Relaxed structures from a DFT study of these cases:
- an N vacancy with added 2 H near the interface of SiO2 on the polar faces of GaN
- an N vacancy near the interface of SiO2 on the polar faces of GaN

They can include metastable forms and reference structures, such as a clean host or a free molecule. Learned potentials proposed many of the starting structures, and made any amorphous part.

A periodic cell (Ga79H8N74O73Si33, net moment 1 μB), relaxed in r2SCAN:
267
Lattice="11.4786 0 0 -0.4415 11.4701 0 0.483 -0.349 25.1699" pbc="T T T"
N 2.283 8.884 0.436
N 8.446 7.24 0.512
N 4.58 11.149 0.59
N 9.365 4.22 0.702
N 6.237 4.919 0.744
N 3.208 5.77 0.716
N 0.101 6.515 0.716
N 5.397 8.047 0.683
N 0.996 3.508 0.849
N 10.696 9.598 0.823
N 7.709 10.388 0.833
N 1.873 0.498 0.851
N 10.301 1.228 0.904
N 7.184 1.967 0.893
N 4.098 2.764 0.965
Ga 4.056 9.386 1.205
Ga 3.708 0.922 1.338
Ga 8.001 5.47 1.269
Ga 1.864 7.096 1.262
Ga 10.239 7.771 1.253
Ga 7.184 8.585 1.32
Ga 1.012 10.127 1.32
Ga 6.743 0.153 1.364
Ga 8.963 2.47 1.438
Ga 2.749 4.035 1.439
Ga 11.106 4.776 1.364
Ga 4.984 6.236 1.367
Ga 0.55 1.744 1.498
Ga 5.867 3.227 1.528
Ga 9.443 10.927 1.481
N 1.883 7.082 3.245
N 10.236 7.813 3.244
N 4.069 9.361 3.205
N 6.732 0.169 3.326
N 3.668 0.933 3.323
N 11.131 4.761 3.322
N 8.047 5.537 3.262
N 4.972 6.288 3.309
N 7.171 8.578 3.276
N 1.005 10.108 3.281
N 0.57 1.72 3.417
N 8.937 2.482 3.392
N 5.857 3.238 3.442
N 2.752 4.016 3.372
N 9.406 10.886 3.405
Ga 3.201 5.809 3.949
Ga 0.106 6.56 3.904
Ga 8.492 7.303 3.934
Ga 5.383 8.087 3.895
Ga 2.331 8.85 3.923
Ga 10.724 9.578 3.945
Ga 7.619 10.37 3.938
Ga 4.53 11.12 3.949
Ga 1.902 0.418 3.954
Ga 10.275 1.211 4.016
Ga 7.175 1.942 4.008
Ga 4.073 2.719 4.001
Ga 0.985 3.515 4
Ga 9.362 4.284 3.975
Ga 6.308 5.041 3.992
N 1.891 0.421 5.904
N 7.162 1.957 5.946
N 0.986 3.5 5.933
N 9.36 4.296 5.933
N 6.31 5.051 5.947
N 3.216 5.8 5.898
N 0.113 6.557 5.875
N 8.48 7.337 5.907
N 5.38 8.084 5.864
N 2.331 8.855 5.885
N 10.728 9.591 5.899
N 7.614 10.389 5.889
N 4.535 11.126 5.918
N 10.273 1.202 5.96
N 4.078 2.733 5.953
Ga 8.929 2.491 6.532
Ga 11.144 4.775 6.547
Ga 1.887 7.069 6.514
Ga 10.257 7.819 6.549
Ga 7.133 8.621 6.458
Ga 9.393 10.858 6.528
Ga 6.739 0.175 6.572
Ga 3.645 0.932 6.552
Ga 0.584 1.702 6.553
Ga 5.857 3.262 6.566
Ga 2.745 4.027 6.553
Ga 8.057 5.576 6.628
Ga 4.972 6.307 6.573
Ga 4.084 9.351 6.564
Ga 1.006 10.12 6.552
N 7.033 8.701 8.435
N 6.756 0.169 8.538
N 3.649 0.936 8.504
N 0.598 1.681 8.505
N 8.916 2.463 8.46
N 5.861 3.271 8.518
N 2.726 4.032 8.489
N 11.153 4.748 8.496
N 4.994 6.291 8.544
N 1.938 7.063 8.452
N 10.306 7.81 8.489
N 4.097 9.352 8.539
N 1.024 10.132 8.513
N 9.407 10.832 8.475
N 8.071 5.56 8.606
H 7.719 7.966 8.56
Ga 10.265 1.187 9.012
Ga 4.061 2.76 9.067
Ga 9.393 4.193 9.142
Ga 0.208 6.537 9.083
Ga 2.312 8.83 9.139
Ga 4.536 11.159 9.138
Ga 1.912 0.424 9.214
Ga 7.162 1.975 9.152
Ga 0.987 3.467 9.172
Ga 3.218 5.783 9.192
Ga 5.377 8.049 9.226
Ga 10.755 9.589 9.158
Ga 7.669 10.388 9.197
Ga 6.289 5.024 9.268
Ga 8.976 6.951 9.69
N 10.21 1.214 10.891
N 3.998 2.785 10.947
N 0.178 6.545 10.986
N 7.132 1.957 11.104
N 0.913 3.417 11.146
N 9.342 4.24 11.074
N 3.197 5.776 11.112
N 2.334 8.818 11.081
N 10.827 9.617 11.119
N 4.53 11.169 11.129
N 5.402 8.06 11.228
N 7.731 10.306 11.15
N 1.943 0.442 11.273
N 6.208 4.969 11.289
Ga 4.071 9.372 11.501
Ga 6.798 0.151 11.729
Ga 0.433 1.59 11.673
Ga 8.92 2.439 11.706
Ga 5.717 3.118 11.749
Ga 11.127 4.793 11.677
Ga 10.412 7.814 11.737
Ga 9.531 10.929 11.667
Ga 3.747 1.082 11.752
Ga 2.695 4.001 11.79
Ga 7.987 5.462 11.846
Ga 1.885 7.019 11.84
Ga 1.095 10.089 11.9
Ga 4.878 6.271 11.98
Ga 7.176 8.544 12.002
H 9.717 7.814 13.099
O 10.97 0.293 13.168
O 4.863 2.07 13.217
H 2.684 3.934 13.311
H 1.721 7.013 13.349
O 11.134 5.255 13.418
O 6.668 -0.026 13.49
O 9.022 2.017 13.468
O 8.441 5.334 13.549
O 1.488 9.774 13.639
O 4.784 6.308 13.804
O 7.192 8.98 13.763
Si 9.868 0.901 14.271
Si 9.844 5.348 14.355
Si 7.028 10.435 14.452
O 8.509 11.106 14.742
Si 4.935 2.463 14.823
O 6.112 3.604 14.888
O 3.228 8.102 14.892
Si 2.401 9.495 14.927
O 3.538 10.667 14.945
Si 3.93 6.662 15.136
O 3.475 2.986 15.278
O 9.879 4.085 15.347
O 9.828 6.678 15.313
O 2.759 5.533 15.362
O 10.664 1.57 15.508
O 5.335 1.247 15.794
O 0.918 3.527 15.79
O 6.086 10.351 15.779
Si 2.447 4.051 15.944
O 7.487 5.735 16.034
Si 4.679 11.124 16.01
Si 10.869 3.075 16.1
Si 6.839 4.235 16.207
O 1.548 9.528 16.287
Si 8.666 6.822 16.425
O 4.814 6.759 16.534
O 8.298 8.406 16.618
O 7.856 3.149 16.834
O 10.529 9.855 16.873
O 5.645 4.418 17.295
O 2.691 4.077 17.518
Si 0.526 9.576 17.51
Si 9.053 9.564 17.485
O 4.128 10.805 17.494
O 10.354 3.09 17.656
O 8.123 10.878 17.702
Si 5.306 5.907 17.85
O 9.191 6.369 17.893
Si 8.793 3.071 18.164
O 0.557 8.166 18.331
O 0.956 10.791 18.515
O 6.651 6.388 18.672
Si 2.782 4.846 18.915
O 4.103 5.795 18.923
Si 4.828 -0.217 19.03
Si 7.981 0.186 19.022
O 8.499 1.709 18.963
O 9.394 9.095 19.007
O 6.391 0.132 19.129
Si 8.173 5.907 19.072
O 8.365 4.293 19.156
O 1.484 5.778 19.158
O 4.007 1.154 19.316
Si 1.008 7.257 19.598
Si 1.178 -0.163 20.045
O 2.893 3.644 19.969
O 3.963 10.02 20.015
O 1.648 1.367 20.302
Si 3.117 2.089 20.306
O 2.275 7.977 20.295
Si 9.442 10.028 20.342
O 8.104 10.922 20.361
O 10.657 11.093 20.402
O 8.617 6.581 20.469
O 11.254 7.044 20.651
Si 2.828 9.343 20.959
O 1.604 10.397 21.058
Si 9.8 7.311 21.3
O 9.566 8.905 21.48
O 3.933 2.208 21.694
O 5.345 0.059 22.319
O 3.23 8.954 22.493
Si 4.826 1.491 22.81
O 9.671 6.737 22.839
O 5.738 8.977 23.394
O 4.908 4.483 23.511
O 11.067 4.589 23.546
O 1.095 7.674 23.514
O 9.76 2.246 23.622
O 6.041 2.254 23.577
O 8.355 4.431 23.631
O 2.317 5.074 23.557
O 1.117 1.225 23.732
O 6.975 6.584 23.655
O 7.781 -0.225 23.795
O 4.277 6.928 23.796
Si 2.261 8.728 23.79
O 8.335 8.658 23.811
Ga 5.595 10.716 23.762
O 9.91 10.681 23.819
Ga 0.746 5.92 23.922
Si 8.53 7.071 23.937
O 1.61 10.226 23.88
O 3.701 1.035 23.96
Si 9.782 3.786 24.046
Ga 6.596 4.024 23.963
Ga 10.851 0.921 24.098
Si 3.768 5.406 24.087
Si 5.733 7.579 24.08
Si 8.443 10.192 24.229
Si 2.3 0.303 24.261
H 7.639 1.595 25.036
H 1.488 3.109 24.995
H 11.128 9.366 24.975
H 4.665 2.446 25.12

A periodic cell (Ga79H8N74O73Si33, charge +1), relaxed in r2SCAN:
267
Lattice="11.4786 0 0 -0.4415 11.4701 0 0.483 -0.349 25.1699" pbc="T T T"
N 2.301 8.873 0.435
N 8.462 7.228 0.513
N 4.602 11.137 0.59
N 9.388 4.206 0.696
N 6.254 4.908 0.74
N 3.228 5.76 0.71
N 0.122 6.502 0.715
N 5.415 8.042 0.678
N 1.02 3.494 0.845
N 10.716 9.588 0.826
N 7.73 10.379 0.835
N 1.893 0.483 0.855
N 10.326 1.211 0.901
N 7.205 1.948 0.883
N 4.116 2.751 0.962
Ga 10.261 7.76 1.247
Ga 4.077 9.376 1.207
Ga 3.729 0.908 1.335
Ga 8.021 5.455 1.261
Ga 1.886 7.086 1.258
Ga 7.203 8.576 1.319
Ga 1.034 10.113 1.325
Ga 6.765 0.137 1.37
Ga 8.985 2.452 1.423
Ga 2.772 4.026 1.434
Ga 11.131 4.761 1.355
Ga 5.003 6.232 1.359
Ga 0.573 1.732 1.497
Ga 5.89 3.209 1.511
Ga 9.463 10.913 1.487
N 1.911 7.077 3.242
N 10.265 7.805 3.241
N 4.104 9.345 3.214
N 6.767 0.146 3.336
N 3.697 0.916 3.323
N 11.165 4.753 3.314
N 8.073 5.52 3.255
N 4.996 6.287 3.303
N 7.204 8.564 3.274
N 1.038 10.096 3.287
N 0.6 1.711 3.419
N 8.967 2.46 3.377
N 5.886 3.213 3.425
N 2.783 4.011 3.371
N 9.434 10.872 3.413
Ga 9.397 4.26 3.942
Ga 3.228 5.809 3.944
Ga 0.137 6.554 3.89
Ga 8.522 7.288 3.921
Ga 5.427 8.079 3.909
Ga 2.367 8.839 3.929
Ga 10.757 9.569 3.941
Ga 4.562 11.105 3.95
Ga 1.931 0.408 3.952
Ga 10.306 1.197 4.011
Ga 7.209 1.924 3.996
Ga 4.101 2.706 3.983
Ga 1.016 3.507 3.995
Ga 6.321 5.022 3.954
Ga 7.651 10.344 3.958
N 1.924 0.415 5.909
N 7.204 1.937 5.94
N 4.106 2.721 5.936
N 1.022 3.502 5.936
N 9.41 4.256 5.896
N 6.307 5.024 5.904
N 3.246 5.813 5.899
N 0.152 6.561 5.867
N 8.528 7.298 5.897
N 5.452 8.079 5.89
N 2.382 8.847 5.898
N 10.772 9.589 5.902
N 7.662 10.35 5.92
N 4.575 11.111 5.923
N 10.317 1.19 5.96
Ga 3.684 0.922 6.533
Ga 0.622 1.703 6.548
Ga 8.972 2.468 6.526
Ga 5.886 3.235 6.535
Ga 2.791 4.034 6.526
Ga 11.174 4.786 6.522
Ga 8.069 5.502 6.514
Ga 1.914 7.07 6.533
Ga 10.301 7.82 6.517
Ga 7.21 8.578 6.543
Ga 1.054 10.11 6.55
Ga 9.438 10.855 6.536
Ga 6.786 0.152 6.565
Ga 5.007 6.307 6.563
Ga 4.143 9.334 6.575
N 6.812 0.153 8.532
N 3.694 0.934 8.488
N 0.648 1.712 8.523
N 8.966 2.461 8.465
N 5.886 3.239 8.491
N 2.786 4.066 8.464
N 11.171 4.8 8.477
N 8.048 5.462 8.465
N 5.026 6.317 8.544
N 1.917 7.082 8.484
N 10.276 7.843 8.492
N 7.242 8.578 8.537
N 1.076 10.123 8.52
N 9.46 10.862 8.489
N 4.181 9.33 8.564
Ga 10.313 1.203 9.031
Ga 4.088 2.762 9.04
Ga 8.525 7.233 9.003
Ga 7.206 1.964 9.129
Ga 1.037 3.546 9.094
Ga 9.419 4.229 9.087
Ga 0.146 6.596 9.119
Ga 4.587 11.158 9.117
Ga 1.966 0.421 9.175
Ga 6.282 4.998 9.196
Ga 3.243 5.828 9.18
Ga 5.523 8.057 9.242
Ga 2.383 8.834 9.16
Ga 10.793 9.617 9.166
Ga 7.721 10.359 9.187
H 8.324 6.82 10.67
N 10.335 1.262 10.946
N 4.033 2.815 10.925
N 9.419 4.213 11.027
N 0.068 6.686 11.029
N 7.181 1.986 11.097
N 0.996 3.572 11.072
N 3.242 5.869 11.105
N 2.449 8.855 11.117
N 10.889 9.684 11.112
N 7.804 10.423 11.147
N 4.579 11.194 11.089
N 6.225 4.984 11.248
N 2.002 0.482 11.277
N 5.643 8.097 11.308
Ga 0.598 1.758 11.448
Ga 4.223 9.378 11.507
Ga 11.157 4.891 11.619
Ga 6.824 0.193 11.716
Ga 3.805 1.102 11.733
Ga 8.986 2.433 11.692
Ga 5.748 3.136 11.714
Ga 8.036 5.331 11.679
Ga 9.604 10.981 11.72
Ga 2.777 4.085 11.76
Ga 1.869 7.083 11.832
Ga 10.214 7.975 11.817
Ga 1.148 10.111 11.888
Ga 4.939 6.332 11.987
Ga 7.424 8.773 12.12
O 4.867 2.062 13.197
H 2.736 3.988 13.278
H 1.724 6.953 13.34
O 10.654 0.031 13.38
O 11.08 5.258 13.408
O 8.383 5.46 13.437
O 6.085 11.256 13.431
O 8.967 2.091 13.472
O 1.36 9.69 13.641
O 4.786 6.352 13.816
O 7.411 9.034 13.917
Si 9.696 0.928 14.346
Si 9.751 5.312 14.251
Si 6.925 10.459 14.547
H 9.648 7.634 14.732
Si 4.867 2.443 14.804
O 6.046 3.586 14.899
O 3.19 8.118 14.914
Si 2.296 9.474 14.925
O 8.632 -0.101 15.023
O 3.368 10.704 14.954
Si 3.905 6.68 15.137
O 3.402 2.972 15.246
O 9.665 6.799 15.239
O 9.815 4.261 15.438
O 2.746 5.537 15.357
O 10.575 1.682 15.489
O 5.267 1.221 15.768
O 0.851 3.609 15.8
O 5.888 10.259 15.782
Si 2.41 4.061 15.939
O 7.419 5.705 15.971
Si 4.53 11.112 16.016
Si 10.808 3.152 16.118
Si 6.762 4.195 16.22
O 1.433 9.477 16.279
O 4.782 6.757 16.548
Si 8.465 6.815 16.502
O 8.181 8.394 16.659
O 7.816 3.148 16.837
O 10.423 9.794 16.861
O 5.599 4.41 17.319
O 2.682 4.063 17.51
Si 0.433 9.555 17.517
Si 8.963 9.562 17.528
O 3.999 10.824 17.508
O 10.295 3.136 17.671
O 8.02 10.851 17.736
Si 5.247 5.9 17.868
O 9.135 6.308 17.865
Si 8.739 3.056 18.183
O 0.473 8.148 18.336
O 0.842 10.785 18.506
O 6.627 6.388 18.641
Si 2.731 4.824 18.918
O 4.059 5.773 18.948
Si 4.744 -0.205 19.038
O 8.454 1.688 18.965
O 9.322 9.083 19.032
O 6.31 0.144 19.123
Si 7.898 0.177 19.053
O 1.432 5.765 19.117
Si 8.128 5.878 19.098
O 8.295 4.27 19.179
O 3.938 1.171 19.317
Si 0.966 7.239 19.591
O 2.805 3.629 19.98
O 3.895 10.029 20.016
Si 1.104 -0.185 20.054
O 1.595 1.333 20.333
Si 3.054 2.079 20.334
O 2.25 7.949 20.261
Si 9.373 10.024 20.372
O 8.023 10.904 20.385
O 10.577 11.098 20.41
O 8.595 6.579 20.46
O 11.224 7.025 20.652
Si 2.773 9.317 20.95
O 1.515 10.333 21.037
Si 9.779 7.3 21.312
O 9.53 8.89 21.491
O 3.9 2.198 21.702
O 5.353 0.058 22.306
O 3.209 8.93 22.469
Si 4.824 1.485 22.804
O 9.657 6.717 22.837
O 5.733 8.972 23.381
O 4.927 4.489 23.494
O 11.077 4.585 23.534
O 1.096 7.662 23.519
O 9.782 2.231 23.617
O 6.042 2.25 23.563
O 8.368 4.414 23.627
O 2.333 5.062 23.55
O 1.137 1.21 23.729
O 6.977 6.575 23.652
O 7.796 -0.238 23.789
O 4.28 6.928 23.795
O 8.335 8.646 23.818
Si 2.268 8.712 23.791
Ga 5.608 10.713 23.751
O 9.923 10.665 23.81
Ga 0.763 5.904 23.923
Si 8.53 7.06 23.946
O 1.627 10.213 23.879
O 3.718 1.016 23.965
Si 9.798 3.773 24.04
Ga 6.608 4.016 23.957
Ga 10.871 0.904 24.096
Si 3.783 5.399 24.08
Si 5.739 7.577 24.075
Si 8.457 10.182 24.232
Si 2.316 0.288 24.265
H 7.662 1.567 25.027
H 1.515 3.091 24.991
H 11.15 9.36 24.978
H 4.677 2.43 25.116

A periodic cell (Ga79H8N74O73Si33, charge +1), relaxed in r2SCAN:
267
Lattice="11.4786 0 0 -0.4415 11.4701 0 0.483 -0.349 25.1699" pbc="T T T"
N 2.302 8.883 0.436
N 8.464 7.238 0.51
N 4.603 11.148 0.593
N 9.387 4.216 0.7
N 6.256 4.919 0.743
N 3.229 5.77 0.714
N 0.122 6.513 0.719
N 5.417 8.052 0.681
N 1.02 3.505 0.848
N 10.716 9.599 0.826
N 7.731 10.387 0.833
N 1.894 0.494 0.855
N 10.324 1.221 0.904
N 7.206 1.959 0.888
N 4.119 2.762 0.965
Ga 10.261 7.771 1.248
Ga 4.078 9.386 1.209
Ga 3.73 0.919 1.337
Ga 8.022 5.467 1.264
Ga 1.886 7.096 1.26
Ga 7.205 8.585 1.321
Ga 1.034 10.125 1.324
Ga 6.767 0.147 1.373
Ga 8.985 2.464 1.429
Ga 2.771 4.036 1.436
Ga 11.13 4.772 1.359
Ga 5.004 6.242 1.363
Ga 0.572 1.742 1.498
Ga 5.892 3.221 1.516
Ga 9.461 10.923 1.489
N 1.91 7.088 3.243
N 10.263 7.817 3.241
N 4.104 9.357 3.216
N 6.768 0.158 3.34
N 3.696 0.929 3.324
N 11.161 4.764 3.319
N 8.073 5.533 3.259
N 4.998 6.299 3.308
N 7.203 8.575 3.277
N 1.034 10.108 3.286
N 0.597 1.722 3.419
N 8.966 2.474 3.384
N 5.887 3.229 3.431
N 2.781 4.022 3.372
N 9.43 10.884 3.415
Ga 3.228 5.82 3.943
Ga 0.135 6.566 3.891
Ga 8.522 7.301 3.928
Ga 5.427 8.091 3.913
Ga 2.364 8.852 3.926
Ga 10.753 9.579 3.943
Ga 4.56 11.118 3.95
Ga 1.928 0.42 3.951
Ga 10.304 1.208 4.014
Ga 7.208 1.937 4.001
Ga 4.102 2.72 3.984
Ga 1.013 3.518 3.995
Ga 9.393 4.274 3.952
Ga 6.324 5.037 3.965
Ga 7.65 10.354 3.964
N 1.919 0.428 5.908
N 7.202 1.953 5.946
N 4.108 2.737 5.937
N 1.02 3.512 5.935
N 9.401 4.275 5.909
N 6.314 5.043 5.919
N 3.248 5.823 5.896
N 0.148 6.573 5.865
N 8.527 7.314 5.903
N 5.45 8.093 5.895
N 2.376 8.861 5.894
N 10.765 9.599 5.902
N 7.658 10.36 5.928
N 4.571 11.128 5.924
N 10.311 1.2 5.964
Ga 3.678 0.94 6.528
Ga 0.615 1.713 6.549
Ga 8.97 2.482 6.533
Ga 5.886 3.254 6.541
Ga 2.789 4.046 6.523
Ga 11.172 4.798 6.522
Ga 8.073 5.531 6.546
Ga 1.912 7.08 6.524
Ga 10.3 7.83 6.53
Ga 1.043 10.122 6.547
Ga 9.435 10.864 6.545
Ga 6.783 0.167 6.564
Ga 5.005 6.321 6.567
Ga 7.209 8.587 6.555
Ga 4.134 9.349 6.567
N 6.806 0.172 8.532
N 3.682 0.959 8.483
N 0.636 1.718 8.522
N 8.964 2.476 8.473
N 5.89 3.266 8.501
N 2.786 4.076 8.46
N 11.172 4.804 8.469
N 8.057 5.508 8.51
N 1.921 7.089 8.466
N 10.282 7.847 8.498
N 1.058 10.135 8.513
N 9.451 10.865 8.499
N 5.023 6.333 8.551
N 7.232 8.586 8.554
N 4.163 9.353 8.557
Ga 10.304 1.205 9.042
Ga 4.09 2.782 9.042
Ga 7.205 1.983 9.126
Ga 1.036 3.551 9.085
Ga 9.424 4.247 9.093
Ga 0.155 6.598 9.125
Ga 8.543 7.276 9.074
Ga 2.358 8.842 9.135
Ga 4.575 11.182 9.094
Ga 1.955 0.428 9.164
Ga 6.29 5.028 9.212
Ga 3.239 5.837 9.174
Ga 5.498 8.082 9.23
Ga 10.783 9.608 9.198
Ga 7.711 10.368 9.183
H 8.395 6.973 10.815
N 4.049 2.839 10.932
N 10.319 1.246 10.964
N 9.423 4.231 11.026
N 0.142 6.639 11.014
N 7.18 2.014 11.106
N 1.008 3.551 11.056
N 3.257 5.858 11.101
N 2.387 8.861 11.087
N 10.859 9.654 11.129
N 7.768 10.431 11.139
N 4.554 11.229 11.064
N 1.995 0.484 11.271
N 6.256 5.029 11.264
N 5.515 8.139 11.309
Ga 0.587 1.751 11.43
Ga 4.113 9.434 11.478
Ga 11.181 4.879 11.606
Ga 6.788 0.243 11.693
Ga 3.787 1.127 11.713
Ga 8.994 2.455 11.698
Ga 5.761 3.178 11.713
Ga 8.076 5.386 11.713
Ga 9.58 10.94 11.728
Ga 2.769 4.085 11.758
Ga 1.883 7.064 11.813
Ga 1.104 10.117 11.878
Ga 4.924 6.332 11.994
Ga 10.422 7.912 12.123
Ga 6.981 9.034 12.209
O 4.938 2.006 13.187
H 2.752 3.963 13.276
H 1.764 6.966 13.329
O 6.069 10.771 13.255
O 10.598 -0.015 13.399
O 11.128 5.105 13.415
O 8.906 2.054 13.467
O 8.412 5.313 13.474
O 1.389 9.69 13.623
O 4.79 6.357 13.821
O 7.521 8.872 13.947
Si 9.644 0.899 14.338
Si 9.802 5.244 14.258
H 9.682 7.531 14.558
Si 6.943 10.282 14.571
Si 4.919 2.399 14.795
O 6.077 3.556 14.894
O 3.159 8.077 14.945
Si 2.293 9.451 14.922
O 8.522 -0.114 14.968
O 3.385 10.667 14.95
Si 3.896 6.646 15.144
O 9.696 6.762 15.19
O 3.452 2.905 15.255
O 2.763 5.468 15.338
O 10.518 1.633 15.494
O 9.874 4.239 15.488
O 5.356 1.146 15.71
O 0.893 3.486 15.801
O 5.872 10.149 15.771
Si 2.439 3.992 15.934
O 7.435 5.7 15.961
Si 4.546 11.061 16.011
Si 10.832 3.088 16.132
Si 6.795 4.186 16.209
O 1.428 9.488 16.272
O 4.778 6.725 16.549
Si 8.508 6.81 16.45
O 8.21 8.39 16.628
O 7.85 3.138 16.827
O 10.43 9.819 16.877
O 5.626 4.387 17.306
O 2.704 4.032 17.505
Si 8.971 9.549 17.526
Si 0.441 9.564 17.519
O 4.015 10.82 17.506
O 10.33 3.071 17.688
O 8.012 10.833 17.726
O 9.155 6.314 17.832
Si 5.266 5.873 17.863
Si 8.764 3.037 18.179
O 0.481 8.157 18.34
O 0.869 10.791 18.504
O 6.644 6.369 18.632
Si 2.741 4.809 18.907
O 4.081 5.739 18.946
Si 4.746 -0.206 19.041
Si 7.9 0.163 19.05
O 8.45 1.675 18.963
O 9.314 9.063 19.028
O 6.312 0.134 19.128
O 1.449 5.765 19.084
Si 8.156 5.875 19.069
O 8.336 4.268 19.158
O 3.939 1.17 19.311
Si 0.981 7.232 19.581
O 2.79 3.621 19.979
O 3.89 10.03 20.016
Si 1.109 -0.194 20.053
O 1.605 1.318 20.35
Si 3.057 2.075 20.335
O 2.268 7.934 20.255
O 8.62 6.572 20.435
Si 9.379 10.01 20.363
O 8.027 10.888 20.379
O 10.578 11.091 20.385
O 11.244 7.009 20.648
Si 2.774 9.306 20.95
O 1.503 10.308 21.035
Si 9.795 7.289 21.301
O 9.553 8.882 21.483
O 3.913 2.204 21.695
O 5.35 0.063 22.312
O 3.21 8.927 22.468
Si 4.829 1.494 22.806
O 9.657 6.715 22.829
O 5.736 8.981 23.387
O 4.926 4.492 23.501
O 11.079 4.593 23.539
O 1.093 7.674 23.525
O 9.781 2.242 23.62
O 6.049 2.258 23.562
O 8.369 4.424 23.631
O 2.334 5.074 23.553
O 1.136 1.219 23.731
O 6.98 6.585 23.652
O 7.799 -0.23 23.788
O 4.285 6.934 23.797
Si 2.269 8.72 23.793
O 8.345 8.654 23.811
Ga 5.611 10.723 23.757
O 9.925 10.676 23.809
Ga 0.764 5.914 23.927
Si 8.534 7.068 23.941
O 1.638 10.227 23.875
O 3.718 1.037 23.966
Si 9.799 3.783 24.044
Ga 6.609 4.024 23.96
Ga 10.87 0.915 24.099
Si 3.784 5.408 24.084
Si 5.742 7.586 24.078
Si 8.46 10.19 24.23
Si 2.318 0.301 24.266
H 7.664 1.579 25.031
H 1.512 3.104 24.993
H 11.148 9.371 24.978
H 4.679 2.442 25.119
